Simulation summary

formula & symmetry & case & theory & result & expt. \\
\hline
MgNi$_{2}$ & No. 194 & - & DFT (r2SCAN) & ΔE$_{f}$ -0.16 eV/atom & MgNi2 (MgNi2 type (C36), P63/mmc): formation enthalpy = -55.3 kJ/mol, or -0.191 eV/atom (298 K) \\
Ba$_{2}$AgGe(001) surface & No. 59 & - & DFT (PBE) & surface energy 0.24 J m-2 & - \\
ZnW$_{2}$O$_{2}$S$_{5}$ & No. 5 & - & r2SCAN+D4 & ΔE$_{f}$ -0.87 eV/atom & - \\
MgZnCd$_{2}$Se$_{4}$ grown cation-first on GaInAs$_{2}$ that is strained by −2% & - & - & DFT (PBEsol) & absolute strain in the barrier layer 2.99 % & - \\
1:1:1 F/NC/P-terminated Si(111) surface (ε = +3%) & - & - & LDA & energy of grafting -0.303 eV per site; IP 7.07 eV; E$_{ea}$ 6.79 eV & - \\
Sr$_{8}$Mn$_{8}$O$_{21}$ & No. 25 & - & r2SCAN+U & D$_{calc}$ 5.08 g/cc; decomposition energy ΔE$_{d}$ (compound minus competing phases) 58 meV per atom & - \\
BaLa$_{2}$PdO$_{5}$ & No. 127 & - & DFT (r2SCAN) & rigidity modulus 52 GPa; Young's modulus (Y) 137 GPa & - \\
MoNi$_{2}$P$_{3}$(0001) surface & No. 164 & - & RPBE & RPBE adsorption energy of C 2.75 eV; RPBE adsorption energy of O 0.03 eV; ΔE_C* − ΔE_O* (RPBE) 2.72 eV & - \\
Ba2EuPt2 & P-3m1 & - & DFT (PBE) & ΔE$_{f}$ -0.73 eV/atom & - \\
GaN: the GaN(10−10) surface with 2 Cl and 1 H added, structure 1015a4 & - & - & PBEsol & total energy change from the initial state -0.54 eV & - \\
RhPt$_{4}$SnP(112) surface & No. 123 & - & DFT (r2SCAN) & surface energy 1.46 J m-2 & - \\
SrSnP & P4/nmm & - & r2SCAN+rVV10 & atomic volume 28.3 Å^3/atom & - \\
Ba2MgH6 & P-3m1 & ion: H, by: vacancy, directions: 1 & r2SCAN (on a learned potential's structures, which DFT didn't relax again where its forces were small, with any size correction from that potential's own relaxations) & hydrogen vacancy migration energy 0.32 eV & - \\
NbN/1.4 nm HfO$_{2}$/0.8 nm SiO$_{2}$ gate stack (oxygen plane: 3 N, contact plane: 4 Ti, 2nd plane: 4 C) & - & - & r2SCAN & threshold voltage -0.262 V; effective work function 3.94 eV & - \\
ZrCu$_{4}$In & No. 216 & - & DFT (r2SCAN) & magnetization M 0.00 μB per atom & - \\
ZrPtZn$_{2}$(111) surface & No. 225 & - & DFT (r2SCAN) & surface energy 1.77 J m-2 & - \\